Relaxed structures from a DFT study of interstitial O near the interface of monoclinic HfO2(001) on amorphous SiO2

They can include metastable forms and reference structures, such as a clean host or a free molecule. Learned potentials proposed many of the starting structures, and made any amorphous part.

A periodic cell (Hf50O179Si39, charge -1, net moment 1 μB), relaxed in HSE06:
268
Lattice="11.4649 0 0 0.1224 11.5557 0 0 0 26.6217" pbc="T T T"
O 10.508 1.815 0.137
O 0.51 4.07 0.081
O 2.895 8.629 0.134
O 7.945 8.803 0.099
O 3.469 11.321 0.099
O 1.178 6.73 0.225
O 6.229 4.14 0.314
O 2.813 2.297 0.53
O 9.626 5.315 0.486
O 0.608 9.313 0.55
O 7.478 0.235 0.669
Hf 5.709 11.398 0.714
O 5.456 7.002 0.818
Hf 3.545 6.772 1.026
Hf 10.017 9.007 0.996
Hf 0.81 2.23 1.24
Hf 7.811 4.474 1.278
Hf 9.153 0.772 1.446
Hf 4.789 3.187 1.395
Hf 0.157 5.585 1.598
Hf 2.45 10.107 1.582
Hf 6.852 7.975 1.693
O 1.232 0.316 1.787
O 8.356 2.67 1.831
O 3.67 4.872 1.766
O 5.9 9.721 1.902
O 10.657 7.346 2.007
O 5.526 1.448 2.369
O 10.176 10.683 2.43
O 7.791 6.165 2.479
O 0.961 3.78 2.55
O 3.341 8.373 2.599
O 8.655 8.671 2.729
O 10.867 1.75 2.752
O 6.351 4.016 2.836
O 1.758 6.282 2.782
O 3.924 10.977 2.779
O 10.381 5.124 3.236
O 8.213 0.566 3.339
O 3.625 2.86 3.251
O 1.31 9.755 3.295
O 5.96 7.598 3.525
Hf 0.27 0.014 3.677
Hf 7.212 2.305 3.718
Hf 2.689 4.62 3.696
Hf 9.547 6.98 3.732
Hf 4.904 9.361 3.767
Hf 4.042 1.059 4.054
Hf 1.835 7.938 4.15
Hf 8.729 10.293 4.137
Hf 10.924 3.357 4.174
Hf 6.385 5.691 4.193
O 2.003 0.817 4.395
O 8.918 3.085 4.488
O 4.386 5.421 4.459
O 6.718 10.053 4.47
O 11.29 7.576 4.559
O 5.946 1.322 5.064
O 1.381 3.654 5.089
O 8.29 5.941 5.123
O 10.62 10.565 5.072
O 3.719 8.266 5.17
O 11.215 1.477 5.333
O 6.675 3.792 5.387
O 2.141 6.103 5.381
O 9.024 8.397 5.376
O 4.449 10.738 5.359
O 3.679 2.032 5.928
O 1.443 8.972 5.927
O 10.574 4.369 5.98
O 8.364 11.23 5.997
O 6.034 6.589 6.064
Hf 1.667 1.755 6.281
Hf 6.357 10.962 6.327
Hf 8.552 4.06 6.363
Hf 4.006 6.385 6.369
Hf 10.926 8.657 6.356
Hf 9.98 0.431 6.749
Hf 5.411 2.759 6.741
Hf 0.856 5.11 6.776
Hf 7.773 7.362 6.812
Hf 3.184 9.673 6.76
O 8.941 2.179 7.036
O 2.179 11.444 7
O 4.438 4.534 7.089
O 6.772 9.125 7.104
O 11.408 6.909 7.223
O 6.318 1.04 7.706
O 1.731 3.378 7.672
O 10.976 10.284 7.682
O 8.657 5.667 7.758
O 4.085 7.975 7.765
O 0.183 1.318 7.914
O 7.098 3.641 7.994
O 2.543 5.936 7.994
O 9.426 8.216 8.044
O 4.877 10.537 7.96
O 2.11 9.345 8.515
O 9.021 0.157 8.643
O 4.435 2.475 8.57
O 11.332 4.824 8.597
O 6.776 7.082 8.688
Hf 8.018 1.916 8.936
Hf 3.45 4.251 8.947
Hf 1.187 11.151 8.872
Hf 5.756 8.837 8.985
Hf 10.336 6.564 9.094
Hf 4.882 0.619 9.315
Hf 0.247 2.967 9.291
Hf 7.224 5.239 9.433
Hf 2.586 7.563 9.443
Hf 9.464 9.812 9.432
O 2.847 0.395 9.524
O 9.69 2.832 9.524
O 7.442 9.64 9.739
O 5.2 4.973 9.799
O 0.611 7.135 9.977
O 2.136 3.244 10.233
O 11.4 10.174 10.257
O 6.761 0.874 10.37
O 9.052 5.519 10.381
O 4.523 7.782 10.373
O 0.588 1.091 10.487
O 7.415 3.359 10.591
O 2.955 5.63 10.593
O 5.192 10.286 10.606
O 9.783 8.009 10.748
O 2.219 8.786 11.042
O 4.496 1.628 11.087
O 11.349 3.939 11.155
O 9.059 10.777 11.233
Hf 2.513 1.346 11.353
O 6.813 6.171 11.456
Hf 9.321 3.612 11.553
Hf 4.824 5.986 11.577
Hf 10.704 0.097 11.737
Hf 7.132 10.515 11.714
Hf 0.297 8.282 11.81
O 9.626 1.718 11.906
Hf 6.32 2.232 11.942
Hf 1.586 4.623 11.96
Hf 3.83 9.548 11.953
O 2.768 11.164 12.128
Hf 8.492 7.057 12.334
O 7.451 8.758 12.379
O 5.169 3.982 12.451
O 1.575 6.699 12.493
O 2.639 2.967 12.743
O 10.606 9.786 12.738
O 9.382 5.005 13.022
O 4.043 7.675 12.956
O 7.385 0.641 13.12
O 7.803 3.041 13.184
O 10.58 7.067 13.182
O 5.2 10.723 13.228
O 3.413 5.318 13.306
O 0.268 0.529 13.363
Si 4.024 3.419 13.507
O 1.344 9.11 13.458
O 4.917 1.878 13.593
O 0.493 4.703 13.615
Si 2.782 6.83 13.575
Si 10.638 5.56 13.896
Si 8.229 1.749 14.079
Si 4.676 0.361 14.256
O 7.961 6.902 14.281
O 9.785 1.707 14.576
O 3.113 0.396 14.658
Si 10.991 0.636 14.777
O 2.3 7.363 15.028
Si 1.401 8.763 15.018
O 3.769 3.53 15.07
O 10.308 10.877 15.259
O 7.534 1.855 15.539
O 10.438 5.393 15.499
O 5.487 0.316 15.648
O 11.432 8.539 15.722
O 0.747 0.835 15.841
Si 7.971 7.443 15.774
Si 2.153 0.004 15.889
O 8.81 8.831 15.858
O 2.104 9.954 15.867
Si 10.219 9.533 16.129
O 6.49 7.742 16.351
Si 6.33 1.414 16.487
Si 4.181 3.638 16.605
O 5.491 2.742 16.882
O 4.396 5.213 16.85
O 8.585 6.421 16.899
Si 10.004 5.677 17.021
O 2.888 0.416 17.264
O 2.969 3.075 17.514
O 4.265 7.783 17.607
O 11.109 6.644 17.715
Si 5.815 8.274 17.703
O 10.313 9.945 17.685
O 6.086 9.847 17.829
O 6.832 0.742 17.865
Si 3.811 6.257 17.931
O 2.222 6.138 18.009
O 9.913 4.408 18.067
Si 2.717 1.669 18.264
O 1.218 1.643 18.819
Si 0.834 6.388 18.769
Si 6.787 10.962 18.761
O 6.376 7.645 19.103
Si 9.879 10.438 19.146
O 4.513 5.806 19.322
O 8.265 10.535 19.287
O 3.826 1.524 19.414
O 10.456 0.303 19.456
Si 10.501 4.266 19.595
O 0.434 5.086 19.646
O 1.016 7.674 19.702
Si 0.088 1.382 19.927
Si 5.823 6.441 20.018
O 5.76 11.199 19.995
O 10.743 2.759 20.09
O 7.029 5.397 20.216
O 10.491 9.375 20.21
O 1.607 10.074 20.5
Si 4.603 0.738 20.581
Si 0.511 8.872 20.619
O 9.511 4.897 20.704
O 0.867 0.913 21.287
O 5.558 1.793 21.336
Si 8.074 5.007 21.387
O 3.436 0.06 21.505
O 5.307 6.867 21.502
Si 1.986 11.213 21.603
O 7.566 3.57 21.999
O 5.067 4.241 22.023
O 0.48 8.393 22.163
Si 6.066 2.992 22.267
O 8.125 6.191 22.519
Si 4.936 5.749 22.61
O 1.629 10.574 23.064
O 3.469 5.878 23.206
Si 0.7 9.288 23.484
O 5.977 2.387 23.778
O 5.954 5.887 23.858
Si 7.371 6.627 23.903
O 10.732 9.759 24.027
O 7.125 8.19 24.215
O 10.15 0.672 24.359
O 1.747 4.546 24.426
O 11.187 2.977 24.452
O 8.262 10.434 24.532
O 3.512 1.429 24.6
Si 3.221 5.138 24.634
O 1.35 8.397 24.65
O 10.785 5.525 24.758
Si 9.791 10.757 24.847
Si 4.812 2.398 24.88
O 4.206 3.883 24.941
Si 0.335 4.331 25.092
O 8.218 6.038 25.148
Si 11.093 1.599 25.239
Si 7.27 9.4 25.303
O 1.139 1.09 25.7
Si 9.71 6.227 25.737
O 5.945 10.181 25.743
O 3.434 6.159 25.801
Si 2.776 1.094 26.004
O 10.161 7.726 26.017
Si 1.396 8.213 26.243
O 5.251 1.815 26.346
O 9.969 10.759 26.459

A periodic cell (Hf50O179Si39, charge -2), relaxed in HSE06:
268
Lattice="11.4649 0 0 0.1224 11.5557 0 0 0 26.6217" pbc="T T T"
O 10.504 1.844 0.128
O 0.533 4.095 0.074
O 2.876 8.659 0.131
O 7.936 8.842 0.117
O 3.465 11.342 0.111
O 1.168 6.751 0.227
O 6.175 4.169 0.326
O 2.786 2.314 0.535
O 9.63 5.311 0.522
O 7.461 0.27 0.631
O 0.585 9.324 0.551
Hf 5.693 11.422 0.709
O 5.43 7.032 0.801
Hf 3.521 6.792 1.012
Hf 9.993 9.027 1.006
Hf 0.787 2.24 1.254
Hf 7.769 4.495 1.279
Hf 9.125 0.8 1.439
Hf 4.742 3.206 1.419
Hf 0.126 5.597 1.611
Hf 2.413 10.116 1.594
Hf 6.812 8.004 1.702
O 1.202 0.33 1.8
O 8.322 2.693 1.83
O 3.619 4.898 1.77
O 5.852 9.749 1.899
O 10.621 7.36 2.014
O 5.474 1.451 2.366
O 10.13 10.698 2.418
O 7.74 6.18 2.47
O 0.911 3.785 2.562
O 3.287 8.371 2.594
O 8.614 8.68 2.731
O 10.823 1.751 2.755
O 6.308 4.019 2.842
O 1.696 6.284 2.811
O 3.862 10.974 2.809
O 10.324 5.124 3.233
O 8.146 0.568 3.3
O 3.563 2.866 3.257
O 1.254 9.755 3.297
O 5.901 7.602 3.515
Hf 0.213 0.015 3.692
Hf 7.149 2.301 3.725
Hf 2.62 4.626 3.723
Hf 9.49 6.983 3.739
Hf 4.84 9.364 3.786
Hf 3.97 1.063 4.073
Hf 8.662 10.31 4.138
Hf 10.861 3.36 4.189
Hf 6.32 5.698 4.202
Hf 1.77 7.94 4.166
O 1.938 0.803 4.422
O 8.859 3.042 4.519
O 4.323 5.412 4.468
O 6.653 10.055 4.471
O 11.224 7.574 4.571
O 5.867 1.333 5.053
O 1.313 3.645 5.115
O 8.22 5.949 5.116
O 10.55 10.566 5.069
O 3.644 8.269 5.171
O 11.156 1.478 5.352
O 6.613 3.788 5.401
O 2.067 6.083 5.401
O 8.956 8.406 5.377
O 4.383 10.739 5.372
O 3.601 2.024 5.939
O 1.363 8.964 5.941
O 8.28 11.307 5.943
O 10.496 4.397 5.951
O 5.954 6.589 6.056
Hf 1.594 1.726 6.327
Hf 6.278 10.973 6.343
Hf 8.483 4.058 6.379
Hf 3.924 6.359 6.39
Hf 10.849 8.637 6.375
Hf 9.902 0.428 6.764
Hf 5.327 2.752 6.764
Hf 0.778 5.054 6.816
Hf 7.687 7.372 6.819
Hf 3.101 9.671 6.788
O 2.104 11.436 7.045
O 4.354 4.522 7.114
O 6.697 9.14 7.097
O 8.978 2.248 7.153
O 11.33 6.861 7.229
O 6.215 1.043 7.691
O 1.652 3.335 7.719
O 10.881 10.281 7.674
O 8.557 5.661 7.752
O 3.992 7.952 7.757
O 0.094 1.281 7.965
O 7.026 3.617 8.008
O 2.447 5.89 8.012
O 9.358 8.193 8.033
O 4.772 10.533 7.967
O 8.827 0.096 8.54
O 2.03 9.324 8.535
O 4.328 2.457 8.584
O 11.136 4.682 8.594
O 6.668 7.071 8.66
Hf 7.903 1.883 8.962
Hf 3.333 4.209 8.993
Hf 5.641 8.838 8.992
Hf 1.082 11.119 8.952
Hf 10.255 6.528 9.066
Hf 4.706 0.61 9.381
Hf 0.165 2.866 9.4
Hf 7.086 5.241 9.432
Hf 9.367 9.835 9.42
Hf 2.52 7.532 9.455
O 2.688 0.405 9.613
O 7.36 9.547 9.729
O 5.108 4.93 9.783
O 9.628 2.443 9.897
O 0.54 7.015 9.924
O 11.271 10.07 10.244
O 6.632 0.902 10.305
O 2.012 3.194 10.304
O 8.981 5.44 10.344
O 4.441 7.757 10.356
O 0.418 0.972 10.58
O 7.345 3.385 10.594
O 2.873 5.595 10.621
O 5.097 10.263 10.58
O 9.714 7.921 10.75
O 2.11 8.679 11.057
O 8.951 10.885 11.134
O 4.356 1.603 11.162
O 11.245 3.885 11.23
O 6.768 6.167 11.448
Hf 9.232 3.763 11.498
Hf 2.282 1.265 11.566
Hf 4.748 5.937 11.621
Hf 6.983 10.473 11.65
Hf 0.208 8.154 11.752
Hf 6.18 2.22 11.944
Hf 10.76 11.335 11.997
Hf 1.558 4.62 12.07
Hf 3.764 9.422 12.065
O 2.732 11.058 12.134
Hf 8.42 7.093 12.385
O 7.481 8.781 12.41
O 5.168 4.033 12.502
O 1.516 6.693 12.603
O 2.613 2.97 12.82
O 11.197 9.69 12.839
O 6.58 0.526 12.948
O 8.266 2.619 12.948
O 4.206 7.484 12.926
O 9.225 5.012 13.082
O 0.532 0.907 13.167
O 10.511 7.025 13.163
O 5.204 10.341 13.223
O 3.307 5.303 13.297
O 9.319 0.379 13.402
Si 4.004 3.451 13.566
O 0.357 4.67 13.629
Si 2.788 6.959 13.633
O 2.307 8.82 13.637
O 4.942 1.999 13.653
Si 10.528 5.548 13.925
Si 5.165 0.268 14.024
Si 8.947 1.723 14.173
O 8.098 7.022 14.382
O 3.596 0.214 14.595
Si 0.055 0.942 14.727
O 10.417 2.156 14.816
O 3.768 3.636 15.132
Si 1.882 8.723 15.204
O 2.506 7.172 15.265
O 10.945 11.15 15.336
O 5.935 0.252 15.476
O 7.989 1.794 15.472
O 10.359 5.395 15.53
O 0.314 8.668 15.589
O 9.176 9.104 15.599
O 1.381 1.02 15.663
Si 2.661 0.021 15.85
Si 8.281 7.749 15.784
Si 10.612 9.732 15.985
O 2.453 9.985 16.04
Si 6.674 1.399 16.313
O 6.828 8.055 16.416
O 5.809 2.755 16.571
Si 4.472 3.655 16.555
O 4.758 5.217 16.847
O 8.954 6.87 17.004
Si 10.192 5.846 17.058
O 3.346 0.489 17.245
O 3.385 3.125 17.627
O 11.52 6.618 17.575
O 4.546 7.772 17.604
O 10.571 9.966 17.593
O 7.032 0.825 17.794
Si 6.045 8.389 17.762
Si 4.132 6.234 17.926
O 6.154 9.971 17.946
O 2.554 6.083 18.118
O 9.981 4.653 18.181
Si 3.034 1.692 18.264
O 1.488 1.645 18.702
Si 6.998 11.083 18.746
Si 1.122 6.395 18.753
Si 10.115 10.49 19.031
O 6.612 7.739 19.159
O 8.5 10.612 19.171
O 4.849 5.797 19.313
O 10.708 0.347 19.359
O 4.012 1.528 19.523
Si 10.671 4.353 19.641
O 0.602 5.173 19.681
O 1.233 7.715 19.66
Si 0.344 1.429 19.811
O 10.991 2.808 19.957
Si 6.081 6.51 20.053
O 10.694 9.424 20.117
O 6.075 11.333 20.061
O 7.306 5.497 20.297
O 1.81 10.091 20.488
Si 0.694 8.906 20.567
Si 4.814 0.749 20.663
O 9.729 4.838 20.873
O 1.112 0.966 21.189
O 5.705 1.813 21.472
Si 8.271 5.033 21.503
O 5.465 6.908 21.514
O 3.644 0.012 21.553
Si 2.168 11.238 21.585
O 5.173 4.279 22.002
O 7.682 3.623 22.105
O 0.587 8.446 22.12
Si 6.174 3.055 22.35
Si 5.018 5.782 22.588
O 8.276 6.208 22.647
O 1.705 10.625 23.037
O 3.536 5.912 23.155
Si 0.756 9.344 23.448
O 6.026 2.498 23.874
O 6.005 5.886 23.863
Si 7.41 6.639 23.966
O 10.777 9.821 23.969
O 7.141 8.201 24.243
O 10.147 0.709 24.357
O 11.249 2.992 24.443
O 1.719 4.684 24.379
O 8.287 10.435 24.515
O 3.52 1.462 24.608
Si 3.219 5.211 24.593
O 1.35 8.442 24.642
O 10.732 5.513 24.772
Si 9.815 10.776 24.826
Si 4.801 2.458 24.909
O 4.15 3.923 24.931
Si 0.344 4.367 25.089
Si 11.105 1.62 25.237
O 8.175 6.049 25.264
Si 7.281 9.431 25.31
O 1.139 1.081 25.697
O 5.951 10.214 25.726
O 3.435 6.232 25.76
Si 9.697 6.23 25.781
Si 2.774 1.112 26.008
O 10.148 7.736 26.021
Si 1.379 8.236 26.237
O 5.216 1.855 26.372
O 9.979 10.768 26.438

A periodic cell (Hf50O179Si39, charge -2), relaxed in HSE06:
268
Lattice="11.4649 0 0 0.1224 11.5557 0 0 0 26.6217" pbc="T T T"
O 10.514 1.832 0.14
O 0.525 4.086 0.084
O 2.884 8.647 0.128
O 7.944 8.825 0.117
O 3.473 11.335 0.111
O 1.17 6.744 0.222
O 6.211 4.163 0.331
O 2.801 2.309 0.535
O 9.63 5.319 0.507
O 0.598 9.321 0.545
O 7.474 0.259 0.652
Hf 5.706 11.415 0.73
O 5.443 7.03 0.809
Hf 3.535 6.788 1.025
Hf 10.009 9.02 1.009
Hf 0.804 2.238 1.257
Hf 7.799 4.486 1.292
Hf 9.143 0.787 1.45
Hf 4.776 3.203 1.421
Hf 0.145 5.596 1.612
Hf 2.434 10.113 1.591
Hf 6.835 7.989 1.709
O 1.222 0.324 1.795
O 8.346 2.682 1.839
O 3.652 4.891 1.772
O 5.891 9.741 1.914
O 10.642 7.356 2.014
O 5.505 1.449 2.376
O 10.156 10.691 2.423
O 7.768 6.174 2.482
O 0.941 3.786 2.562
O 3.319 8.375 2.596
O 8.639 8.674 2.74
O 10.849 1.75 2.759
O 6.335 4.016 2.849
O 1.734 6.285 2.797
O 3.898 10.976 2.8
O 10.353 5.124 3.235
O 8.178 0.563 3.321
O 3.6 2.866 3.257
O 1.286 9.755 3.297
O 5.928 7.597 3.523
Hf 0.246 0.016 3.693
Hf 7.185 2.302 3.735
Hf 2.66 4.627 3.719
Hf 9.523 6.983 3.75
Hf 4.878 9.365 3.788
Hf 4.011 1.063 4.075
Hf 8.699 10.301 4.148
Hf 10.896 3.359 4.191
Hf 6.359 5.695 4.214
Hf 1.807 7.941 4.167
O 1.976 0.812 4.41
O 8.893 3.058 4.511
O 4.361 5.414 4.472
O 6.69 10.039 4.49
O 11.263 7.575 4.568
O 5.912 1.328 5.067
O 1.353 3.651 5.104
O 8.261 5.945 5.126
O 10.585 10.57 5.064
O 3.687 8.268 5.173
O 11.192 1.478 5.346
O 6.65 3.79 5.405
O 2.11 6.094 5.394
O 8.997 8.401 5.391
O 4.425 10.739 5.378
O 3.645 2.033 5.936
O 1.41 8.965 5.938
O 10.54 4.383 5.967
O 8.323 11.277 5.969
O 5.999 6.597 6.069
Hf 1.634 1.745 6.313
Hf 8.522 4.056 6.384
Hf 3.97 6.371 6.393
Hf 10.893 8.64 6.383
Hf 6.324 10.958 6.357
Hf 9.943 0.427 6.764
Hf 5.373 2.751 6.769
Hf 0.822 5.082 6.807
Hf 7.734 7.368 6.843
Hf 3.152 9.667 6.785
O 2.158 11.443 7.019
O 8.969 2.215 7.111
O 4.406 4.528 7.109
O 6.756 9.14 7.138
O 11.365 6.876 7.23
O 6.266 1.032 7.713
O 1.699 3.357 7.696
O 10.937 10.287 7.655
O 8.611 5.66 7.759
O 4.046 7.962 7.766
O 0.147 1.301 7.941
O 7.072 3.621 8.013
O 2.501 5.913 8.009
O 4.829 10.523 7.987
O 9.398 8.203 8.063
O 2.073 9.335 8.525
O 8.904 0.103 8.588
O 4.386 2.458 8.583
O 11.228 4.742 8.594
O 6.738 7.073 8.699
Hf 1.148 11.144 8.901
Hf 7.952 1.889 8.965
Hf 3.409 4.231 8.984
Hf 5.702 8.833 9.036
Hf 10.286 6.525 9.105
Hf 4.797 0.602 9.374
Hf 0.21 2.924 9.364
Hf 7.177 5.225 9.464
Hf 2.556 7.549 9.461
Hf 9.404 9.826 9.45
O 2.772 0.398 9.579
O 9.68 2.579 9.733
O 5.166 4.936 9.803
O 7.4 9.591 9.795
O 0.579 7.072 9.941
O 11.325 10.161 10.199
O 2.088 3.227 10.267
O 6.688 0.863 10.366
O 9.036 5.418 10.362
O 4.479 7.746 10.358
O 0.524 1.042 10.542
O 7.39 3.321 10.597
O 2.914 5.622 10.614
O 5.135 10.257 10.644
O 9.754 7.95 10.771
O 4.418 1.617 11.131
O 2.164 8.751 11.061
O 11.31 3.887 11.217
O 9.037 10.817 11.238
Hf 2.416 1.335 11.462
O 6.798 6.171 11.457
Hf 9.273 3.557 11.611
Hf 4.786 5.96 11.615
Hf 7.086 10.525 11.74
Hf 0.221 8.222 11.783
Hf 10.861 11.502 11.846
Hf 6.266 2.211 11.991
Hf 1.561 4.651 12.023
Hf 3.747 9.5 12.07
O 2.724 11.138 12.157
O 9.522 1.627 12.356
Hf 8.445 7.06 12.384
O 5.154 4 12.475
O 7.493 8.787 12.464
O 1.549 6.731 12.575
O 11.181 9.797 12.745
O 2.605 2.992 12.792
O 4.207 7.545 12.936
O 7.323 0.654 13.031
O 9.364 5.016 13.014
O 7.785 3.076 13.157
O 10.535 7.085 13.221
O 5.207 10.72 13.225
O 0.417 0.788 13.321
O 3.353 5.324 13.3
Si 3.978 3.512 13.53
O 4.876 1.9 13.622
O 0.449 4.714 13.648
Si 2.796 6.98 13.625
O 2.288 8.873 13.662
Si 8.495 1.741 13.855
Si 10.599 5.571 13.916
Si 4.72 0.366 14.259
O 7.983 6.87 14.345
O 3.168 0.312 14.705
O 9.967 1.877 14.732
Si 11.154 0.785 14.755
O 3.789 3.591 15.106
O 10.425 10.969 15.062
O 2.431 7.161 15.243
Si 1.784 8.699 15.2
O 7.703 1.702 15.335
O 10.4 5.398 15.52
O 0.203 8.661 15.531
O 5.554 0.323 15.637
O 9.028 8.853 15.7
Si 8.108 7.517 15.789
O 0.869 0.761 15.896
Si 10.414 9.621 15.93
Si 2.41 11.53 15.999
O 2.329 9.91 16.129
Si 6.52 1.421 16.335
O 6.655 7.878 16.393
Si 4.397 3.685 16.572
O 5.735 2.807 16.7
O 4.622 5.259 16.836
O 8.726 6.579 16.989
Si 10.092 5.735 17.055
O 3.036 0.487 17.332
O 10.494 10.023 17.505
O 3.257 3.145 17.582
O 4.403 7.805 17.63
O 11.308 6.635 17.66
Si 5.939 8.342 17.743
O 6.971 0.805 17.773
Si 3.98 6.261 17.921
O 6.163 9.918 17.87
O 9.963 4.497 18.137
O 2.397 6.097 18.054
Si 2.905 1.758 18.306
Si 6.946 11.054 18.703
O 1.391 1.821 18.825
Si 0.989 6.372 18.761
Si 10.064 10.492 18.976
O 6.496 7.707 19.147
O 8.451 10.608 19.149
O 10.674 0.336 19.325
O 4.684 5.81 19.314
O 3.972 1.572 19.489
Si 10.59 4.298 19.639
O 0.532 5.104 19.663
O 1.157 7.663 19.695
Si 0.244 1.436 19.878
Si 5.953 6.48 20.038
O 10.647 9.406 20.039
O 5.981 11.299 19.992
O 10.836 2.772 20.091
O 7.169 5.451 20.262
O 1.753 10.065 20.475
Si 4.76 0.75 20.614
Si 0.625 8.891 20.557
O 9.63 4.897 20.799
O 1.017 0.917 21.228
O 5.674 1.789 21.434
O 3.582 0.019 21.499
Si 8.179 5.038 21.453
O 5.384 6.884 21.513
Si 2.117 11.209 21.575
O 5.128 4.252 22.019
O 7.639 3.614 22.07
O 0.499 8.453 22.114
Si 6.141 3.027 22.328
Si 4.981 5.759 22.602
O 8.201 6.223 22.584
O 1.704 10.585 23.034
O 3.506 5.889 23.183
Si 0.734 9.324 23.452
O 6.019 2.457 23.849
O 5.984 5.883 23.863
Si 7.39 6.642 23.941
O 10.773 9.816 23.996
O 7.122 8.201 24.241
O 10.142 0.703 24.367
O 1.736 4.62 24.408
O 11.223 2.989 24.453
O 8.283 10.429 24.527
O 3.529 1.448 24.612
Si 3.223 5.178 24.62
O 1.346 8.417 24.633
O 10.761 5.523 24.769
Si 9.808 10.774 24.842
Si 4.815 2.435 24.91
O 4.181 3.908 24.946
Si 0.342 4.354 25.099
Si 11.104 1.613 25.245
O 8.2 6.05 25.208
Si 7.278 9.421 25.319
O 1.145 1.083 25.692
O 5.953 10.207 25.745
O 3.437 6.203 25.783
Si 9.707 6.236 25.763
Si 2.78 1.105 26.011
O 10.156 7.739 26.017
Si 1.387 8.227 26.232
O 5.24 1.843 26.374
O 9.978 10.767 26.453
